Computed values

1. K₂PdAs₂Se₆ in P3̄, No. 147: HSE06 theoretical bandgap energy 0.8 eV
2. CaCrIrO₆ in P3̄1c, No. 163: r2SCAN Vzz(Ca) -1.10 ×10²¹ V/m², (Vxx − Vyy)/Vzz at the Ca site 0.42, absolute value of the nuclear quadrupole coupling constant of calcium 1.08 MHz, highest nuclear quadrupole resonance frequency of calcium 0.227 MHz, Vzz(Cr) 0.71 ×10²¹ V/m², (Vxx − Vyy)/Vzz at the Cr site 0.60
3. SrAg₂Zn₄ in I4/mmm, No. 139: r2SCAN elastic shear modulus 28.7 GPa, Young's modulus 75.8 GPa, lateral contraction ratio ν 0.32, crystallographic density Dx 7.34 g/cm³, bulk modulus B 70.9 GPa, universal elastic anisotropy index 1.1
4. FeAsP in P2/m, No. 10: r2SCAN shifted to the HSE06 gap index of refraction along b at a wavelength of 589 nm 4.41, n(589 nm) at 8° from the a axis 4.69, 589 nm index of refraction with vibration direction nearly normal to (001) 5.11
5. Ta₃Nb₈ in C2/m, No. 12: r2SCAN stiffness coefficient c44 46.5 GPa, stiffness coefficient c55 48.9 GPa, stiffness coefficient c66 43.9 GPa, stiffness coefficient c15 9.2 GPa, stiffness coefficient c25 -17.5 GPa, stiffness coefficient c35 7.1 GPa
6. Zn₅Ga₇ in C2/m, No. 12: r2SCAN Re(ε) at 633 nm -40, imaginary part of the dielectric function at 633 nm 32
7. LaCuAl3 in I-4m2: r2SCAN La 5d projected DOS at the Fermi level (states/eV per La atom) 0.56, La 4f projected DOS at the Fermi level (states/eV per La atom) 0.054, Cu 3d projected DOS at the Fermi level (states/eV per Cu atom) 0.076, Al 3p projected DOS at the Fermi level (states/eV per Al atom) 0.20
8. SrBiOsO₆ in P3̄1c, No. 163: r2SCAN O 2p electron count per atom (filled states) 4.9, EF-referenced center of mass of the occupied O 2p partial DOS -3.70 eV